DFT results

- gas-phase dissociative electron attachment e⁻ + GaMe2(OMe) → GaMe2⁻ + OCH3: r²SCAN-D4//ωB97X-D3(BJ) (remark: not checked against measurements) thermochemical onset at 0 K 2.97 eV
- N_O accompanied by added F near the interface of an a-SiO2 layer on a-InGaZnO4 (model #2), at a depth of 6.4 Å in amorphous InGaZnO4 from interface 1: TASK (remark: one site in one model; the glass itself may hold the carrier; includes a wider rearrangement of the stack; an unsure charge correction; its depth differs with its charge; the same calculation in HSE06 missed its lab check) thermodynamic transition level ε(+3/-2) relative to the valence band maximum of amorphous InGaZnO4 0.68 eV
- NiAl (Pm-3m), Ni migration by the vacancy mechanism, self-diffusion: RPBE on r²SCAN geometries (remark: not checked against measurements; an upper bound; activation energies built on it missed their lab check) 3D migration barrier 2.43 eV
- amorphous In-Ga-Zn oxide (In:Ga:Zn = 1:3:2), Ga atom (bonded to 4 O; 3.85 Å from the defect) at an O vacancy holding one H (charge +1; as H on metal; the missing O was bonded to 1 In and 2 Ga; nearest metals Ga at 1.8 Å, In at 2.1 Å, Ga at 2.8 Å, Ga at 3.2 Å and Ga at 3.2 Å): DFT-r2SCAN (remark: such values missed their lab check; a learned potential made the glass) ⁷¹Ga quadrupole coupling constant (C_Q) 18.3 MHz, quadrupolar asymmetry parameter ηQ 0.87
- clean AlN(0001) slab with Al adatoms in 2×2 periodicity, reaction NH3(g) → NH2* + H* (dissociative adsorption; NH2 goes to the Al rest atom and H to the Al adatom) at an adatom and the nearest rest atom (bare Al and bare Al), 1.00 nm² surface cell: RPBE//r²SCAN+rVV10 (remark: r2SCAN+rVV10 missed its lab check on barriers) E_act (adsorbed reactants → TS) 0.92 eV, saddle-point energy relative to the reactant asymptote -0.48 eV, activation barrier for the reverse reaction 0.85 eV
- *Zn(C2H5)F → *Zn(C2H5) + *F over Rh(111): optB88-vdW//rev-vdW-DF2 (remark: the same calculation in rev-vdW-DF2 missed its lab check) intrinsic activation energy of the surface step, from the adsorbed reactant 0.24 eV, apparent activation barrier, referenced to the gas-phase reactant -1.13 eV
- hydroxylated monoclinic ZrO2(-111) (4.5 bridging OH per nm²) with adsorbed Co(CO)3(NO), adsorbed as the whole molecule, 0.75 per square nanometre: ωB97M-V//r²SCAN+rVV10 (remark: not checked against measurements) adsorption energy E_ads (negative = exothermic) -0.65 eV
- single Ga atom on freestanding 1H-WSe2 monolayer with an Se divacancy formed by removing the top and bottom Se atoms of one column: rev-vdW-DF2 on r²SCAN+rVV10 geometries (remark: not checked against measurements) barrier to cross the sheet from its landing position 2.50 eV
- MgO in the rock-salt structure with Be occupying 4 of the 16 Mg sites in the cell, one quasi-random cell, (111) film clamped to the lattice of VN, space group P1, pseudocubic axes a ≤ b ≤ c, single domain at 0 K and fixed strain: DFT (LDA) (remark: the same calculation in r2SCAN+rVV10 missed its lab check; for one orientation of the dopants; r2SCAN+rVV10 misses the rise in permittivity seen in real (Be,Mg)O films) lowest principal static dielectric constant 8.67, intermediate principal static dielectric constant 10.1, static dielectric constant εs (largest principal component) 10.8
- gas-phase ion-pair formation e⁻ + Ta(NtBu)F → Ta(NtBu)⁺ + F⁻ + e⁻: ωB97M-V//ωB97X-D3(BJ) (remark: not checked against measurements; spin-contaminated; a ground state's spin is unsure) thermochemical onset at 0 K 9.69 eV
- Ruddlesden-Popper phase Ca2HfO4, (001) film at -2% biaxial strain, space group Pbca, the ideal Ruddlesden-Popper cell's axes a ≤ b, single domain at 0 K and fixed strain: DFT-PBEsol (remark: not checked against measurements) lowest principal static dielectric constant 15.6, intermediate principal static dielectric constant 19.7, static dielectric constant εs (largest principal component) 21.4
- aqueous cleavage of the Si-O bond of SiF3-OH by OH⁻, 3 added explicit waters, c(etchant) = 1 mol/L, along the associative path: PBE0-D3(BJ)/SMD//B3LYP-D4 (remark: this method missed its lab check) Gibbs energy change ΔG for forming the prereaction complex from the separated reactants at 25 °C -45.8 kJ/mol, Gibbs free energy of the first transition state (Si-O bond formation and 2 H transfers) relative to the separated reactants at 25 °C -2.9 kJ/mol, G_rel of the 1st intermediate (adduct, T = 25 °C, referenced to separated reactants) -70.0 kJ/mol, relative free energy of TS2 at 25 °C (Si-O bond formation, separated reactants taken as zero) -27.8 kJ/mol, free energy of intermediate 2 (an adduct) with respect to the isolated reactants at 25 °C -30.7 kJ/mol, relative free energy of TS3 (2 H transfers, 25 °C, isolated reactants = 0) -4.2 kJ/mol
- 2×1-reconstructed Si(100) slab with both atoms of every dimer singly H-terminated, intact adsorbed InCl3, surface coverage 0.85 nm⁻²: r²SCAN on r²SCAN+rVV10 geometries (remark: at best metastable, as a reacted form is lower) adsorbate-induced VL shift vs. the surface before adsorption 0.66 eV
- interstitial O2 in a-InGaZnO with In:Ga:Zn = 2:3:1, site next to a void, relaxing at q = 0 to triplet O2 with no O–metal bonds, Fermi level at the CBM, referenced to gas-phase O2: DFT-HSE06 (remark: a learned potential made the glass; not checked against measurements, and a related check on crystals missed; without dispersion; one site in one model) formation energy in charge state 0 1.16 eV, formation energy in charge state -1 0.86 eV, formation energy in charge state -2 -0.38 eV
- orthorhombic NiNbAs2 (Pnma), DFT-r2SCAN optimised structure, b0 < a0 < c0: DFT-HSE06 specific Sharvin conductance, (111) plane 0.302 ×10¹⁵ S/m²
- methyl-functionalized amorphous SiO2 (model of SiOCH) with 2.8 Si-CH3/nm² and 1.4 OH/nm², dichlorodimethylsilane adsorbed, cell footprint 1.45 nm², gas pressure set to 10 Pa: transition-state theory on HSE06-D3(BJ)//r²SCAN+rVV10 (remark: not checked against measurements; one patch of a glass that a learned potential made; the slab may have a lower form) log₁₀ of the equilibrium fractional surface coverage of the undissociated molecule at 250 °C, reactions excluded -6.3
- Ru(0001), with a full layer of H in fcc hollows, surface Ru atom (bonded to 3 H and 9 Ru, and to N of the adsorbate; 0.1 Å above the adsorbate-free surface's top heavy atom) beside intact adsorbed 1,2,4-triazole, coverage 0.99 per nm²: RPBE ΔSCF on r²SCAN+rVV10 geometries (remark: its lab check passed, but had no case like this) Ru 3d5/2 binding energy (referenced to the Fermi level, calibrated to one measured line) 279.96 eV, Ru 3d5/2 chemical shift referenced to the substrate's own Ru 3d5/2 line -0.04 eV
- the reaction CH3CH2CH3* → CH3CH2CH2* + H* on Al-terminated θ-CuAl2(001): harmonic transition-state theory on RPBE//rev-vdW-DF2 300 °C reverse rate constant per site at unit coverages, log10(k/s⁻¹) 2.6, common logarithm of the reaction probability per molecule striking the surface from the gas at 300 °C -16.8
- CH4 adsorption complex on OH-covered amorphous Al2O3, with 7.2 OH groups/nm², adsorbed as the whole molecule, 0.90 per square nanometre: r²SCAN+rVV10 (remark: one small patch, and a learned potential made the glass; the surface is metastable, as it has a lower form) net Bader charge of the adsorbate 0.00 e, shift in the local vacuum level above the surface upon adsorption 0.01 eV
- an O vacancy near the interface of amorphous Al2O3 on amorphous InGa3Zn2O8, 3.0 Å into the amorphous Al2O3 from interface 1, at a site bonded to 3 Al: HISS (remark: one site in one model; shallow levels aren't counted; a nearby site is lower; a lower state of another sort isn't counted; a lower structure may be missing) stable charge state at the VBM of amorphous InGa3Zn2O8 2 e, stable charge q with the Fermi energy at the amorphous InGa3Zn2O8 conduction-band edge 0.00 e
- reaction IrCp(CO)2* → Ir(CO)2* + (Cp)* on Ir(111): harmonic transition-state theory on r²SCAN+rVV10//rev-vdW-DF2 (remark: the same calculation in rev-vdW-DF2 missed its lab check on barriers) log10 kf(200 °C) in s⁻¹ 9.0, log10 kf(300 °C) in s⁻¹ 9.7, log10 kf(400 °C) in s⁻¹ 10.2, 300 °C reverse rate constant per site at unit coverages, log10(k/s⁻¹) 6.9, common logarithm of the reaction probability per molecule striking the surface from the gas at 300 °C 0.0
- S-for-Ru substitution at the Σ5 (310)[001] symmetric tilt grain boundary in RuAl of CsCl type, area per solute atom of 0.84 nm²: DFT-r2SCAN (remark: not checked against measurements) segregation energy at the most stable site, relative to a substitutional site in bulk RuAl (negative = favorable segregation) -2.53 eV
- aqueous-phase [WO(OH)4(H2O)]−, distorted Oh, 2S+1 = 2: B3LYP-D4/C-PCM with no outer waters maximum harmonic frequency ω_max 3839 cm⁻¹
- otherwise H-covered Si(001)-2×1, reaction Ge2H6(g) → GeH3* + GeH3* (dissociative adsorption; GeH3 goes to the Si atom and GeH3 to the Ge atom) at the two atoms of one dimer (bare Si and bare Ge), 2.36 nm² cell: transition-state theory on r²SCAN+rVV10 (remark: this method missed its lab check on barriers; a lower path may exist) log10(k/s⁻¹) from the adsorbed state at 800 °C 9.3, log10(k/s⁻¹) from the adsorbed state at 1000 °C 9.9